[LAK on r²SCAN geometries] amorphous Ga-Zn oxide (Ga:Zn = 1:5), Zn atom (bonded to 4 O; 3.70 Å from the defect) at interstitial H (charge -1; as a hydroxyl; nearest metals Zn at 2.4 Å, Zn at 2.5 Å, Zn at 2.5 Å, Zn at 2.6 Å and Ga at 2.8 Å) (remark: such values missed their lab check; a learned potential made the glass; metals trap two of the electrons, and in HSE06 such forms are almost never as stable as charge +1; includes a lasting rearrangement of the glass): nuclear quadrupole coupling constant C_Q of ⁶⁷Zn = 16.0 MHz